r2SCAN meta-GGA predicts that an O atom (bonded to 2 Ga and 1 Zn; 2.73 Å from the defect) at an O vacancy (charge +2; the missing O was bonded to 1 In, 1 Ga and 1 Zn; nearest metals Zn at 1.7 Å, In at 2.3 Å, Ga at 2.3 Å, Ga at 3.3 Å and Zn at 3.5 Å) in low-density non-crystalline InGaZnO4 (mass density 4.75 g/cm³) (remark: such values missed their lab check; a learned potential made the glass; the sign means little, as η is near 1) has a C_Q(¹⁷O) of -5.12 MHz and an asymmetry ηQ of the quadrupole coupling tensor of 0.93.